DFT results

| Formula | System | Functional | Remark | Relative change in interlayer spacing from the bulk value for cation layers 7 and 8 (layer 1 at the positive face of the polarisation) [%] |
|---|---|---|---|---|
| a free-standing (101) film of 8 cation layers cut from polar orthorhombic (Pca21) HfO2 | polar axis c, with 1 × (3 O replaced by 2 N) on each face per 36 Å² cell, faces named by its polarization as cut | r²SCAN+rVV10 | not checked against measurements; the film left that phase as it relaxed, and what it became depends on the search | -18.7 |
| slab model of the orthorhombic Pca21 Hf0.5Zr0.5O2 (011) surface (free-standing, 8 cation layers) | polar axis along c, alternating Hf and Zr planes, 3 NH3 adsorbed per 37 Å² surface cell on each side | r²SCAN+rVV10 | not checked against measurements | -5.3 |
| a free-standing (011) film of 8 cation layers cut from polar orthorhombic (Pca21) ZrO2 | polar axis c, with 2 × (O replaced by 2 F) on each face per 38 Å² cell | r²SCAN+rVV10 | not checked against measurements; it may have no barrier to the lower form; only metastable | -1.3 |